First-principles data

Compound	Symmetry	Case	Method	Remark	Result
EuC2	I4/mmm	(100) surface, 3.8 Å film	r2SCAN	-	calculated band gap 0.00 eV
Al5P3AsSb	R3m	(11-20) surface, 6.0 Å film	PBEsol	-	surface energy 0.84 J/m²
Ru5Pt2	Immm	-	vdW-DF	-	density of states within about 0.2 eV of the Fermi level 1.065 states/eV per atom
Au4 Ba2 Ga3 Sb1	C222, orthorhombic	-	HSE06	-	density of states within about 0.4 eV of the Fermi level 0.412 states/eV per atom
(11$\bar{2}$0) Al1 Hf2 N1 surface	R$\bar{3}$m, rhombohedral	9.5 Å slab	HISS	-	calculated band gap 0.00 eV
Al2 S1 Si1	I$\bar{4}$2d, tetragonal	Sn$_{Al}$ defect, 1 out of 32	optB88-vdW	-	calculated widest gap near the Fermi level 0.880 eV; calculated gap between filled and empty levels 0.000 eV
(010) Ba3 Pd1 Sr2 surface	Immm, orthorhombic	9.3 Å slab	PBEsol	-	surface energy 0.37 J/m²
Cu1 K1 Te1	P$\bar{6}$m2, hexagonal	K$_{i}^{0}$ defect, 24-atom host supercell, chemical potentials taken from the elemental phases	HSE06	doubtful: it includes the strain energy of another functional's geometry	formation energy 2.13 eV
Ag1 La5 Sn2	I4/mmm, tetragonal	Zn$_{Ag}$ defect, 1 out of 4	r2SCAN	-	density of states within about 0.4 eV of the Fermi level 1.018 states/eV per atom
Co2Ni2Cu3	R3m	Fe substituting for Ni (site 1 of 2), 12.5% Fe	r2SCAN+rVV10	-	density of states within about 0.4 eV of the Fermi level 0.690 states/eV per atom; spin polarisation near the Fermi level -55.80 %; net spin moment of the cell 21.56 μB; largest spin moment on one atom 3.192 μB
Y2NiZn	Fm-3m	(110) surface, 4.8 Å film	SevenNet-l3i5 (machine-learned potential)	-	surface energy 0.65 J/m²
Sn2Ag3AuIn2Bi2	P3m1	-	HSE06	doubtful: it includes the strain energy of another functional's geometry	energy of mixing from SnAu2InBi and SnAg2InBi in the P3m1 structure 83.71 meV/atom
RhIn2	Fm-3m	-	PBEsol	-	formation energy -0.31 eV per atom
(001) Cr1 Ru3 surface	Pmmn, orthorhombic	9.2 Å slab	HSE06	-	work function 4.63 eV
Ir1 Ni3 Si2	Pmc2$_{1}$, orthorhombic	V$_{Ir}^{0}$ defect, 24-atom host supercell, chemical potentials taken from the elemental phases	HSE06	doubtful: it includes the strain energy of another functional's geometry	formation energy 1.67 eV
LaCuO3	Ama2	(010) surface, 19.0 Å film	HSE06	-	surface energy 0.98 J/m²
Au5 Sn1	R32, rhombohedral	Cu$_{Au}$ defect (next to 10 Au and 2 Sn), 1 out of 20	PET-OMAD-S (machine-learned potential)	-	substitution energy 0.08 eV
Mg1 Pb2 S2 Se1	P3m1, trigonal	Sb$_{Se}$ defect, 1 out of 4	r2SCAN	-	substitution energy 2.69 eV
Ca2Pd6Ga	C2/m	(001) surface, 11.7 Å film	PET-MAD-S 1.6 (machine-learned potential)	-	surface energy 1.09 J/m²
Au2 In2 Pd3	R$\bar{3}$m, rhombohedral	-	r2SCAN+SOC	-	density of states within about 0.4 eV of the Fermi level 0.332 states/eV per atom
S7 Y5	C2/m, monoclinic	-	r2SCAN	-	lattice constant a 12.85 Å; lattice constant b 3.810 Å; lattice constant c 11.61 Å
Al7 Co4 Ni1 Pt2	Pm, monoclinic	-	TPSS	doubtful: it includes the strain energy of another functional's geometry	formation energy -0.70 eV per atom
K3Cl2I	P-3m1	-	PBEsol	-	electron effective mass 0.40 electron masses
Al1 Ba2 Ca1 Ga1 P4	Cm, monoclinic	-	HSE06	-	calculated band gap 1.01 eV